| crystal | case | functional | remark | shortest Si–Si bond length [Å] | length of the longest silicon–silicon bond [Å] | Si–Cu bond length to the adsorbate [Å] |
|---|---|---|---|---|---|---|
| Si(100)-(2×1), with one H on each dimer atom | surface Si atom (bonded to 4 Si, and to Cu of the adsorbate; 1.1 Å below the adsorbate-free surface's top heavy atom) beside the adsorbed product of the step Si-H* + Cu(acac)2 → Si-Cu(acac)* + Hacac, coverage 0.85 per nm² | r²SCAN+rVV10 | the product may have lower forms | 2.36 | 2.42 | 2.47 |